Computed values

Crystal; Symmetry; Case; Theory; Remark; Result
Si(100)-(2×1), with one H on each dimer atom; -; tricarbonyl(cycloheptatriene)molybdenum adsorbed, 1.18 nm² cell; transition-state theory on rev-vdW-DF2//r2SCAN+rVV10; not checked against measurements; log10(k_des/s⁻¹) for molecular desorption at 150 °C 12.9
CH₃Cl/NiSi(010) (Ni/Si-terminated, axis convention b < a < c); -; -; rev-vdW-DF2; -; "nearest surface Ni distance from adsorbate Cl 2.49 Å; adsorbate C–H bond length 1.09 Å; adsorbate C–Cl bond length 1.81 Å"
boron nitride (BN); P6₃mc, no. 186; I3 stacking fault, also called T2, on the (0001) plane, spacing between periodic images d = 50 Å; TASK on r2SCAN geometries; "not checked against measurements; a shift away from the gap comes only from the repetition"; "calculated BGN -0.046 eV; VBM shift relative to the perfect crystal 0.003 eV; conduction band offset relative to the perfect crystal (positive upward) 0.049 eV"
amorphous multicomponent oxide with In, Ga and Zn cations in a mole ratio of 1:2:1; -; "O atom (bonded to 1 In, 2 Ga and 1 Zn; 2.88 Å from the defect) at interstitial H (charge -1; as H on metal; nearest metals Ga at 1.5 Å, Ga at 2.7 Å, In at 2.8 Å, Ga at 3.0 Å and Ga at 3.0 Å)"; HSE06 on r2SCAN geometries; "such values missed their lab check; a learned potential made the glass; usually not the lowest form at this charge; includes a lasting rearrangement of the glass; the sign means little, as η is near 1"; ¹⁷O QCC (C_Q) -2.22 MHz
δ-titanium(III) nitride; -; -; RPBE + Boltzmann transport; "the same calculation in r2SCAN missed its lab check; the mean free path is too short for Boltzmann transport to be reliable"; "intrinsic (phonon-limited) resistivity ρ at 295 K 18.0 μΩ cm; intrinsic (phonon-limited) resistivity ρ at 373 K 24.1 μΩ cm; intrinsic (phonon-limited) resistivity ρ at 673 K 46.1 μΩ cm"
amorphous In-Ga-Zn oxide (In:Ga:Zn = 5:1:3); -; "Ga atom (bonded to 4 O; 3.22 Å from the defect) at interstitial H (charge -1; as a hydroxyl; nearest metals Ga at 2.4 Å, Ga at 2.6 Å, Zn at 2.6 Å, In at 2.7 Å and In at 2.8 Å)"; HSE06 on r2SCAN geometries; "such values missed their lab check; a learned potential made the glass; it may ionize in a larger cell; metals trap two of the electrons, and in HSE06 such forms are almost never as stable as charge +1; includes a lasting rearrangement of the glass; the sign means little, as η is near 1"; ⁷¹Ga quadrupolar coupling constant C_Q -14.4 MHz
SiH₂CH₃* → CH₃* + SiH₂* on Si-terminated NiSi₂(111); -; -; RPBE//rev-vdW-DF2; -; reaction barrier measured from the adsorbed reactant 1.47 eV
isolated Mo adatom on Ru(0001) with 25% Zr in the top layer; -; -; transition-state theory on RPBE with r2SCAN+rVV10's prefactor; "not checked against measurements; the added element's arrangement is assumed"; "hopping rate per path in the easiest direction at 25 °C 2.1e-21 s⁻¹; hopping rate per path in the easiest direction at 100 °C 1.1e-14 s⁻¹; hopping rate per path in the easiest direction at 250 °C 4.7e-07 s⁻¹; hopping rate per path in the easiest direction at 400 °C 0.0081 s⁻¹"
a-InGaZnO₄ obtained at a quenching rate of 270 K ps⁻¹; -; "In atom (neighbours O at 2.09, 2.12, 2.21, 2.26 and 2.27 Å; nearest metal Ga at 2.93 Å; 2.42 Å from the defect) at an O vacancy holding one H (charge 0; as H on metal; the missing O was bonded to 1 In, 1 Ga and 2 Zn; nearest metals Ga at 1.8 Å, Zn at 2.1 Å, In at 2.4 Å, Zn at 2.6 Å and Ga at 2.6 Å)"; LAK on r2SCAN geometries; "a learned potential made the glass; this form is never the stable one in HSE06"; "integrated s spin density within the atom's PAW sphere 0.055 electrons; p contribution to the atom's net spin in its projector augmented-wave (PAW) sphere 0.071 electrons; d contribution to the atomic spin moment inside the PAW sphere 0.014 electrons"
dissociation of gaseous LaH₂(NH₂) into LaH₂ and NH₂; -; -; r2SCAN-D4//ωB97X-D3(BJ); not checked against measurements; bond cleavage energy at 0 K 3.97 eV
Rh₆ScP₄; P6̄, no. 174; r²SCAN geometry; LAK; -; average Fermi velocity 2.68 ×10⁵ m/s
clean W(110); -; "bis(cyclopentadienyl)dimethylhafnium adsorbed on a full inhibitor layer of butanethiol (bound by BuSH → C4H9* + S* + ½ H2; 2.7 per nm²), in-plane cell area 1.48 nm²"; optB88-vdW//r2SCAN+rVV10; not checked against measurements; energy of molecular adsorption, with negative values meaning bound -0.96 eV
gaseous TeHI; -; name: hydridoiodotellurium; ωB97X-D3(BJ); -; "Te Hirshfeld charge 0.06 e; H Hirshfeld charge 0.01 e; I Hirshfeld charge -0.07 e"
amorphous multicomponent oxide with In, Ga and Zn cations in a mole ratio of 1:1:4; -; "Zn atom (bonded to 5 O; 3.63 Å from the defect) at an O vacancy (charge +2; the missing O was bonded to 2 In, 1 Ga and 1 Zn; nearest metals In at 1.9 Å, Zn at 2.0 Å, Ga at 2.4 Å, In at 2.6 Å and Zn at 3.2 Å)"; HSE06 on r2SCAN geometries; "such values missed their lab check; a learned potential made the glass"; ⁶⁷Zn C_Q 23.4 MHz
MgCo6Ge6; P6/mmm; r2SCAN structure; HSE06 + Boltzmann transport with a constant mean free path; "the same calculation in r2SCAN missed its lab check; so anisotropic that a polycrystal's value can lie far from the mean"; "ordinary low-field Hall coefficient R_H for B ∥ a at 295 K (negative for electrons) 6.33 ×10⁻¹⁰ m³/C; ordinary Hall coefficient R_0 in the low-field limit (T = 295 K, H ∥ c, negative for electrons) -5.97 ×10⁻¹⁰ m³/C; directionally averaged low-field Hall coefficient R_0 at T = 295 K 2.23 ×10⁻¹⁰ m³/C"
silicon dangling bond with two N neighbors and one O neighbor, near the interface between Si(001) and Si₄O₅N₂; -; 1.9 Å into the amorphous Si4O5N2 from interface 1, total charge 0, reaction: Si-H + NH3 → Si-NH2 + H2; RPBE; "one path at one site in one model; an end point may not be fully relaxed; the path dips below its start; not checked against measurements"; initial-state energy relative to the isolated neutral passivated site and gas-phase NH₃ 0.44 eV
SiHF* → SiH* + F* on Ir(211); -; -; harmonic transition-state theory on r2SCAN+rVV10//rev-vdW-DF2; the same calculation in rev-vdW-DF2 missed its lab check on barriers; "log10 of the forward rate constant in s⁻¹ at 200 °C 2.2; log10 of the forward rate constant in s⁻¹ at 300 °C 4.0; log10 of the forward rate constant in s⁻¹ at 400 °C 5.3; log10 of the reverse rate constant in s⁻¹ at 300 °C, per site at unit coverages 1.7"
the gas-phase ligand exchange Rh(CH2CHCH2)3 + Si2H6 → RhH(CH2CHCH2)2 + CH2CHCH2SiH2SiH3; -; -; r2SCAN-D4//ωB97X-D3(BJ); "not checked against measurements; part of the path wasn't followed, so the barrier may be higher"; Δ‡H at 298 K (singlet PES, referenced to separated reactants) 99.4 kJ/mol
Si₄O₅N₂ in the amorphous state; -; reaction Si-N + HF → Si-F + H-N of one molecule with one Si-N bond, at one 1.62 Å bond picked for a low transition state, with the attacked Si bonded to 3 N and 1 O, and the leaving N to 2 Si at an angle of 142° to the bond, before the molecule comes; r2SCAN+rVV10; a learned potential made the glass; "Bader atomic charge Q of the attacked silicon centre 3.09 e; Bader charge on the leaving N atom -2.23 e"
monoclinic hafnium(IV) oxide; -; Si–O defect pair (Si(Hf)–Oᵢ), lowest-energy configuration for each charge state; HSE06 hybrid DFT; not checked against measurements; "trap level E_t − E_v (2−/0) 2.51 eV; d(E_T − E_V)/dp, 0/-2 level -24 meV/GPa; pressure coefficient of the (0/-2) transition level relative to the conduction band, as depth below the CBM 24 meV/GPa"
TiCl4 adsorbed on bare Ni(111); -; coverage 1.20 per nm², intact; rev-vdW-DF2; at best metastable, as a reacted form is lower in r2SCAN+rVV10; minimum Ti-Ni distance between adsorbate Ti and surface Ni 2.11 Å
heavily B-doped 4H-SiC (P6_3mc) with 6.25% substitution on the Si sublattice (3.0×10²¹ cm⁻³); -; neutral impurity under periodic boundary conditions, hexagonal-layer site surrounded by 4 C, site-symmetry group 3m, cell held at the undoped r2SCAN lattice, without spin-orbit coupling; LAK on r2SCAN geometries; "the same calculation in HSE06 missed its lab check; another form is close in energy, and other methods may prefer it"; calculated dopant-induced band-gap change ΔE_g between host-derived band edges -0.090 eV
Sc solute at the Rh Σ5(210)[001] STGB (fcc); -; boundary loaded with 1.24 solute atoms per nm²; RPBE; the same calculation in r2SCAN missed its lab check; most negative segregation energy among the sites, from the most stable site in bulk Rh (negative = attractive) -0.56 eV
Mn-doped tetragonal (P42/nmc) ZrO₂ with Mn on 9.38% of cation sites and compensating vacancies on 4.69% of O sites; -; σ = 0, single SQS configuration, Zr₂₉Mn₃O₆₁; r2SCAN+rVV10; "not checked against measurements; an electronic state is unsure"; "Hill bulk modulus, B_H 192 GPa; polycrystalline shear modulus in the Hill approximation 72 GPa"
clean Mo(110); -; "reaction MoCl5 → MoCl4* + Cl* at a full inhibitor layer of 3-hexyne (bound by hexyne → C6H9* + ½ H2; 3.3 per nm²), surface cell area 1.54 nm², p = 10 Pa"; transition-state theory on r2SCAN+rVV10; "not checked against measurements; a product has no bond to the surface, and might desorb; each molecule is taken to wait as the bound ion; from a constrained structure, not a true saddle; the adsorbed precursor is ionized, so this holds only at about one per cell; the product can fall back, so it assumes a further step that takes 1 s; the top may be a constrained point on the way into the layer; with estimated vibrations"; "log₁₀ of the net reaction rate per surface site (s⁻¹) at 250 °C, side reactions ignored 3.9; log₁₀ of the net reaction rate per surface site (s⁻¹) at 400 °C, side reactions ignored 1.7; log₁₀ of the net reaction rate per surface site (s⁻¹) at 550 °C, side reactions ignored -1.2"
a-WO₃ with 4.1 OH/nm² (W native oxide model); -; "reaction AcOH → OAc* + H* (by O-H scission; AcOH = acetic acid), in-plane cell area 1.46 nm²"; optB88-vdW//r2SCAN+rVV10; "not checked against measurements; one patch of a glass that a learned potential made"; energy of the adsorbed products relative to the separated reactants -0.88 eV
(101̄0)-plane 180° domain wall of wz-AlN; -; m-plane IDB*, +4% basal-plane biaxial strain; r2SCAN+rVV10; "not checked against measurements; small changes of the gap are unreliable"; "calculated bandgap (of a single domain, on the supercell's k-mesh) 4.06 eV; calculated bandgap (with the walls, on the supercell's k-mesh) 3.96 eV; valence-band offset relative to a single domain 0.06 eV; change in conduction band minimum from the single-domain value -0.03 eV"
clean (111) facet of Cu₂O; -; ordered monolayer of the thiol C2H6S (R-SH → RS* + H*, R = ethyl, H* on a surface anion); rev-vdW-DF2; "this kind of calculation missed its lab check; a non-stoichiometric surface may be more stable; at one density or more, the molecules pull a cation off the surface, and may etch it; at one density or more, includes a rearrangement of the surface"; grafting density that minimizes the energy per molecule (candidates 3.23 and 4.84) 3.23 molecules/nm²
P21/c monoclinic phase of HfO₂ with Lu dopants on 3.12% of cation sites and Ta co-dopants on 3.12%; -; σ = 0, single SQS configuration, Hf₃₀LuTaO₆₄; r2SCAN+rVV10; not checked against measurements; mean optical dielectric constant 4.60
α-gallium mononitride; -; As atom occupying a Ga lattice site (As(Ga)), charge +2, atom: N with 1 As at 1.83 Å and 3 Ga at 2.04 to 2.05 Å, 1.8 Å from the defect; PBEsol ΔSCF on r2SCAN geometries; such values missed their lab check; N 1s binding energy shift with respect to the pristine bulk 1.76 eV
gaseous CrO2(OiPr); -; name: isopropoxodioxochromium; ωB97M-V//ωB97X-D3(BJ); not checked against measurements; adiabatic ionisation energy to the rearranged cation 8.22 eV
gaseous ZrCl4(NH3); -; name: amminetetrachlorozirconium; binary-encounter-Bethe (BEB) theory on Hartree-Fock orbitals with an ωB97M-V threshold; "not checked against measurements; Hartree-Fock's electronic state may differ from DFT's"; "peak electron-impact total ionization cross section (TICS) 18.7 Å²; electron energy at which the ionization cross section peaks 73 eV"